Calculated properties

We ran PBEsol on Na2ThP2 (P-3m1, no. 164) and found that its softest optical mode frequency at q = 0 (negative if unstable) is 124.7 cm-1.
We ran r²SCAN on the (001) face of PdPS (palladium phosphide sulfide) (P2_13, no. 198) (8.7-Å-thick slab) (remark: doubtful: it includes the strain energy of another functional's geometry) and found that its surface energy σ is 0.5 J m-2.
We ran r²SCAN on a cadmium substitutional on gold in LaAu2ZnAl2 (C2/m, no. 12) (1/8 substitution) and found that its cell parameter a is 7.646 Å, its unit-cell parameter b is 4.412 Å, its lattice parameter c is 7.239 Å, its average distance from the impurity site to the 7 nearest atoms is 2.869 Å and its volume change per atom is 1.037 %.
We ran LDA on Ta2Se (P4/nmm) and found that its DOS within ~0.4 eV of EF is 0.588 states/eV per atom.